Simulation summary

Crystal, Symmetry, Case, Functional, Remark, Result
Al(CH3)2Cl* dissociation to Al(CH3)2* + Cl* at the (110) surface of molybdenum, -, -, r2SCAN+rVV10//rev-vdW-DF2, the same calculation in rev-vdW-DF2 missed its lab check; it probably has a faster way to split, activation barrier from the adsorbed reactant 0.02 eV; energy of the transition state relative to the gas-phase reactant -2.29 eV
α-cristobalite SiO2(101) with a single-silanol density of 4.9 nm⁻², -, "band of the Si-O stretch of OH bonded to Si (mixed with the motion of the slab's own bonds; the higher in wavenumber of 2 such; one mode per cell) at the reacting site before the step O-Hf(C5H5)(NMe2)2* → O-HfH(C5H5)(NMe2)* + MeN=CH2 (earlier: HfCp(NMe2)3 binds at O-H and loses NMe2 as HNMe2), 1.6 nm² surface cell", r2SCAN+rVV10, such values missed their lab check in r2SCAN+rVV10, harmonic wavenumber 976 cm-1; harmonic wavenumber with D in place of H 966 cm-1
monoclinic HfO2, P2_1/c, "Os_Hf center, ground-state configuration in each charge state", HSE, not checked against measurements, "relaxation volume (charge +1, Fermi level at the valence band top) -1.7 Å³; relaxation volume (charge +1, Fermi level at the conduction band bottom) -1.6 Å³"
boron diffusion from below toward the Ru(0001) surface, -, "1.7 B/nm², subsurface (≤ 2.15 Å deep) → surface, most stable site of each", RPBE on rescaled rev-vdW-DF2 geometries, not checked against measurements, overall barrier (without zero-point energy) 1.06 eV